DFT results

CH₂CHCH(a) → CHCHCH(a) + H(a) on the Si-terminated (101̄2) face of TaSi₂ by rev-vdW-DF2 => C-H separation at the saddle point for the dissociating bond 1.41 angstrom, magnitude of the TS imaginary frequency with the slab atoms held fixed 775 1/cm, q_Bader(ads) at the TS -1.71 e, ΔZPE‡ (forward) -0.13 eV
CH₃C(CH₃)N(a) → CH₃C(CH₂)N(a) + H(a) on the Si-terminated (110) face of Mo₃Si by rev-vdW-DF2 => C-H separation at the saddle point for the dissociating bond 1.62 angstrom, magnitude of the TS imaginary frequency with the slab atoms held fixed 827 1/cm, q_Bader(ads) at the TS -1.36 e, ΔZPE‡ (forward) -0.17 eV
loss of one H atom from adsorbed (CH₃)₂NNH₂ to the Ir(111) surface, leaving CH₃N(CH₂)NH₂* and H*, at a fluorine precoverage of 11.6 atoms per nm², periodic surface cell of 1.03 square nanometres by rev-vdW-DF2 => C-H separation at the saddle point for the dissociating bond 1.46 angstrom, magnitude of the TS imaginary frequency with the slab atoms held fixed 557 1/cm, q_Bader(ads) at the TS 0.72 e, ΔZPE‡ (forward) -0.12 eV
CCC(CH₃)CO* + O* -> CCC(CH₂)CO* + OH* on Ru (101̄5) by rev-vdW-DF2 => C-H separation at the saddle point for the dissociating bond 1.45 angstrom, length of the forming H-O bond in the transition state 1.32 angstrom, magnitude of the TS imaginary frequency with the slab atoms held fixed 1573 1/cm, q_Bader(ads) at the TS -2.04 e, ΔZPE‡ (forward) -0.16 eV
the reaction CH3CHCH2* → CH3CHCH* + H* on Mo(321) by rev-vdW-DF2 => C-H separation at the saddle point for the dissociating bond 1.63 angstrom, magnitude of the TS imaginary frequency with the slab atoms held fixed 919 1/cm, q_Bader(ads) at the TS -1.00 e, ΔZPE‡ (forward) -0.16 eV
reaction iPr-dad* → CH3CH(CH3)NCHCHNC(CH3)CH3* + H* on Ni/Si-terminated NiSi(111), iPr-dad: 1,4-diisopropyl-1,4-diazabutadiene by rev-vdW-DF2 => C-H separation at the saddle point for the dissociating bond 1.71 angstrom, magnitude of the TS imaginary frequency with the slab atoms held fixed 894 1/cm, q_Bader(ads) at the TS -2.66 e, ΔZPE‡ (forward) -0.21 eV
bond scission of adsorbed CH₂CHCHCH₂O that gives CH₂CHCHCHO* and H* on rhodium (111) by rev-vdW-DF2 => C-H separation at the saddle point for the dissociating bond 1.59 angstrom, magnitude of the TS imaginary frequency with the slab atoms held fixed 674 1/cm, q_Bader(ads) at the TS -0.40 e, ΔZPE‡ (forward) -0.17 eV
C₂H₅* + O* -> C₂H₄* + OH* on W (110) by rev-vdW-DF2 => C-H separation at the saddle point for the dissociating bond 1.66 angstrom, length of the forming H-O bond in the transition state 1.18 angstrom, magnitude of the TS imaginary frequency with the slab atoms held fixed 1126 1/cm, q_Bader(ads) at the TS -1.52 e, ΔZPE‡ (forward) -0.17 eV
bond scission of adsorbed CH₃C(CH₂)NC that gives CH₃C(CH)NC* and H* on nickel (111) by rev-vdW-DF2 => C-H separation at the saddle point for the dissociating bond 1.66 angstrom, magnitude of the TS imaginary frequency with the slab atoms held fixed 884 1/cm, q_Bader(ads) at the TS -0.62 e, ΔZPE‡ (forward) -0.15 eV
reaction Ni(iPr-dad)* → Ni(CH3CH(CH3)NCHCHNC(CH3)CH3)* + H* on Al/Ni-terminated NiAl(110), iPr-dad: 1,4-diisopropyl-1,4-diazabutadiene by rev-vdW-DF2 => C-H separation at the saddle point for the dissociating bond 1.67 angstrom, magnitude of the TS imaginary frequency with the slab atoms held fixed 619 1/cm, q_Bader(ads) at the TS -1.07 e, ΔZPE‡ (forward) -0.21 eV
CH₃NH₂(a) → CH₂NH₂(a) + H(a) on the Si-terminated (111) face of NiSi₂ by rev-vdW-DF2 => C-H separation at the saddle point for the dissociating bond 2.49 angstrom, magnitude of the TS imaginary frequency with the slab atoms held fixed 152 1/cm, q_Bader(ads) at the TS -0.23 e, ΔZPE‡ (forward) -0.20 eV
MoSi₂(110) surface step CH₂NH(a) → CHNH(a) + H(a) (tetragonal phase, Mo/Si-terminated) by rev-vdW-DF2 => C-H separation at the saddle point for the dissociating bond 1.82 angstrom, magnitude of the TS imaginary frequency with the slab atoms held fixed 704 1/cm, q_Bader(ads) at the TS -1.69 e, ΔZPE‡ (forward) -0.15 eV
dissociation of adsorbed CH₃CC into adsorbed CH₂CC and an adsorbed H atom on Si-terminated MnP-type RhSi(011) (axes b < a < c) by rev-vdW-DF2 => C-H separation at the saddle point for the dissociating bond 2.04 angstrom, magnitude of the TS imaginary frequency with the slab atoms held fixed 330 1/cm, q_Bader(ads) at the TS -1.66 e, ΔZPE‡ (forward) -0.20 eV
dissociation of adsorbed cyclo[CH₂CHCHCHCHCH] into adsorbed C₆H₆ and H on the Co(0001) surface by rev-vdW-DF2 => C-H separation at the saddle point for the dissociating bond 1.39 angstrom, magnitude of the TS imaginary frequency with the slab atoms held fixed 833 1/cm, q_Bader(ads) at the TS -0.56 e, ΔZPE‡ (forward) -0.15 eV
the reaction cyclo[CH2CH2CH2CH2CH]* → cyclo[CH2CH2CH2CHCH]* + H* on Al-terminated θ-CuAl2(001) by rev-vdW-DF2 => C-H separation at the saddle point for the dissociating bond 1.92 angstrom, magnitude of the TS imaginary frequency with the slab atoms held fixed 293 1/cm, q_Bader(ads) at the TS -0.86 e, ΔZPE‡ (forward) -0.16 eV
the reaction Cu(dmap)* → Cu(CH3N(CH3)CH2C(CH3)O)* + H* on Cu(111), dmap: 1-dimethylamino-2-propoxide by rev-vdW-DF2 (remark: the barrier may be too low, as DFT didn't follow the whole path) => C-H separation at the saddle point for the dissociating bond 1.79 angstrom, magnitude of the TS imaginary frequency with the slab atoms held fixed 451 1/cm, q_Bader(ads) at the TS -0.13 e, ΔZPE‡ (forward) -0.20 eV
reaction cyclo[C(CHCH₃)CHCHCHCH]* → cyclo[C(CCH₃)CHCHCHCH]* + H* on Si-terminated CoSi₂(111) by rev-vdW-DF2 => C-H separation at the saddle point for the dissociating bond 1.73 angstrom, magnitude of the TS imaginary frequency with the slab atoms held fixed 576 1/cm, q_Bader(ads) at the TS -1.39 e, ΔZPE‡ (forward) -0.16 eV
CH₂CHC* dissociation to CHCHC* + H* on the (110) face of the γ phase of TiAl, Al-terminated by rev-vdW-DF2 => C-H separation at the saddle point for the dissociating bond 1.44 angstrom, magnitude of the TS imaginary frequency with the slab atoms held fixed 747 1/cm, q_Bader(ads) at the TS -3.06 e, ΔZPE‡ (forward) -0.17 eV
CH₃CHCH(a) → CH₃CCH(a) + H(a) on the Al-terminated (110) face of Al₃Ti by rev-vdW-DF2 => C-H separation at the saddle point for the dissociating bond 1.43 angstrom, magnitude of the TS imaginary frequency with the slab atoms held fixed 625 1/cm, q_Bader(ads) at the TS -2.42 e, ΔZPE‡ (forward) -0.14 eV
reaction Co(iPr-dad)2* → Co(CH3CH(CH3)NCHCHNC(CH3)CH3)(iPr-dad)* + H* on Al/Co-terminated CoAl(110), iPr-dad: 1,4-diisopropyl-1,4-diazabutadiene by rev-vdW-DF2 (remark: the program warned about an electronic state) => C-H separation at the saddle point for the dissociating bond 1.57 angstrom, magnitude of the TS imaginary frequency with the slab atoms held fixed 334 1/cm, q_Bader(ads) at the TS -0.86 e, ΔZPE‡ (forward) -0.11 eV
CH₂C* + O* -> CHC* + OH* on Pt (111) by rev-vdW-DF2 => C-H separation at the saddle point for the dissociating bond 1.41 angstrom, length of the forming H-O bond in the transition state 1.21 angstrom, magnitude of the TS imaginary frequency with the slab atoms held fixed 1329 1/cm, q_Bader(ads) at the TS -0.71 e, ΔZPE‡ (forward) -0.17 eV
CH₃CH₂CH* → CH₃CH₂C* + H* on the Mo/N-terminated β-Mo₂N(001) surface by rev-vdW-DF2 => C-H separation at the saddle point for the dissociating bond 1.43 angstrom, magnitude of the TS imaginary frequency with the slab atoms held fixed 596 1/cm, q_Bader(ads) at the TS -0.88 e, ΔZPE‡ (forward) -0.07 eV
CH₃CCH* dissociation to CH₂CCH* + H* on the IrAl(110) surface exposing both Al and Ir by rev-vdW-DF2 => C-H separation at the saddle point for the dissociating bond 1.58 angstrom, magnitude of the TS imaginary frequency with the slab atoms held fixed 786 1/cm, q_Bader(ads) at the TS -0.85 e, ΔZPE‡ (forward) -0.14 eV